{"compound": "KMgBi", "space_group": "P4/nmm", "method": "HSE06 with spin-orbit coupling", "band gap by HSE06 with spin-orbit coupling [eV]": 0.44, "inversion energy by HSE06 (negative if inverted) [eV]": 0.44}
{"compound": "Ir₃TeIBr₆", "space_group": "R3m, No. 160", "method": "r2SCAN+rVV10", "theoretical band gap [eV]": 1.14}
{"compound": "YFe₂O₄", "space_group": "R3̄m, No. 166", "method": "r2SCAN+U", "largest atomic moment [μB]": 3.62, "magnetisation [T]": 0.00, "size of the spin polarisation at Fermi level [%]": 0.0, "lead of parallel spins over the best other order [meV per magnetic atom]": -9}
{"compound": "Cs₃TlPb₄", "space_group": "Pmmn, No. 59", "method": "HSE", "theoretical band gap [eV]": 0.75}
{"compound": "AlRuO₄", "space_group": "Pnc2, No. 30", "method": "r²SCAN", "largest atomic moment [μB]": 1.36, "magnetisation [T]": 0.00, "lead of parallel spins over the best other order [meV per magnetic atom]": -153}
{"compound": "Si₂O₃(OH)₂", "space_group": "Cmc2₁, No. 36", "method": "r2SCAN+rVV10", "theoretical least direct gap [eV]": 6.08}
{"compound": "K₃FeBrF₅", "space_group": "P4/m, No. 83", "method": "r2SCAN+U", "theoretical least direct gap [eV]": 3.02}
{"compound": "Ba₂AcTaO₆", "space_group": "I4/m, No. 87", "method": "r²SCAN", "formation energy [eV/atom]": -3.32}
{"compound": "Na₃Cr₄O₈", "space_group": "R3̄m, No. 166", "method": "r²SCAN", "formation energy [eV/atom]": -2.21}
{"compound": "CoNbCl6", "space_group": "C2", "system": "double counting: following, kelvin: 600", "method": "PBEsol+DMFT at 600 K, paramagnetic", "gap of the paramagnet by DMFT [eV]": 0.0, "paramagnet's largest lasting local moment along one axis by DMFT [μB]": 2.9, "largest instantaneous local moment along one axis by DMFT [μB]": 2.90}
{"compound": "Sc₄OsC₄", "space_group": "Pmmm, No. 47", "method": "r²SCAN", "volume [Å³/atom]": 13.1}
{"compound": "Tl₃BiSe₃", "space_group": "R3m, No. 160", "method": "r2SCAN+rVV10", "shear modulus [GPa]": 9, "Young's modulus [GPa]": 25}
{"compound": "LuWN₃", "space_group": "C2/c, No. 15", "method": "r2SCAN+rVV10", "magnetic moment [μB/atom]": 0.00}
{"compound": "CsPbSb", "space_group": "Imm2, No. 44", "method": "r²SCAN", "magnetic moment [μB/atom]": 0.00}
{"compound": "CsCl₂", "space_group": "I4/mmm, No. 139", "method": "HSE", "theoretical least direct gap [eV]": 3.39}
{"compound": "Li₆Mn₃O₂F₈", "space_group": "P4̄m2, No. 115", "method": "r2SCAN+U", "density [g/cm³]": 3.40, "energy above competing phases [meV/atom]": 69}
{"compound": "KAgS", "space_group": "Fddd, No. 70", "method": "HSE", "theoretical band gap [eV]": 2.88}
{"compound": "calcite-type GaBO₃", "method": "r²SCAN", "density [g/cm³]": 4.96, "energy above competing phases [meV/atom]": -29, "cohesive energy [eV/atom]": 5.82}
{"compound": "SrHgHf₂O₆", "space_group": "R32, No. 155", "method": "r²SCAN", "density [g/cm³]": 9.21, "energy above competing phases [meV/atom]": 56, "cohesive energy [eV/atom]": 6.19}
{"compound": "ZrRh₄Al₈", "space_group": "I4/mmm, No. 139", "method": "GGA-PBE", "magnetic moment [μB/atom]": 0.00}
{"compound": "Mn3Se4", "space_group": "Fd-3m", "method": "r²SCAN", "volume [Å³/atom]": 22.4}
{"compound": "marcasite NaO₂", "method": "r²SCAN", "largest atomic moment [μB]": 0.31, "magnetisation [T]": 0.00, "lead of parallel spins over the best other order [meV per magnetic atom]": -9}
{"compound": "GaMoF₆", "space_group": "R3̄, No. 148", "method": "r2SCAN+U", "remark": "the magnetic order is undecided", "magnetic moment [μB/atom]": 0.38}
{"compound": "LaBiTe₃", "space_group": "R3̄m, No. 166", "method": "HSE", "theoretical band gap [eV]": 1.05}
{"compound": "Li11Fe2N7", "space_group": "P1", "method": "r²SCAN", "theoretical least direct gap [eV]": 1.22}
{"compound": "NiPdPt₂O₆", "space_group": "Cmmm, No. 65", "method": "r2SCAN+U", "largest atomic moment [μB]": 1.73, "magnetisation [T]": 0.00, "lead of parallel spins over the best other order [meV per magnetic atom]": -4}
{"compound": "SnGeTe₂", "space_group": "R3̄m, No. 166", "method": "r2SCAN+rVV10", "density [g/cm³]": 6.41, "cohesive energy [eV/atom]": 3.27}
{"compound": "LiAgAl2S4", "space_group": "I-4", "method": "r2SCAN+rVV10", "formation energy [eV/atom]": -1.18}
{"compound": "Pd₄Pt₃Cu₄", "space_group": "Immm, No. 71", "method": "r²SCAN", "volume [Å³/atom]": 13.9}
{"compound": "Li2Ag2SiSe4", "space_group": "Ccce", "method": "r²SCAN", "formation energy [eV/atom]": -0.68}
{"compound": "Rb₂MoS₃", "space_group": "Cmcm, No. 63", "method": "r2SCAN+rVV10", "formation energy [eV/atom]": -1.08}
{"compound": "LiPtGa₂", "space_group": "Fm3̄m, No. 225", "method": "GGA-PBE", "magnetic moment [μB/atom]": 0.00}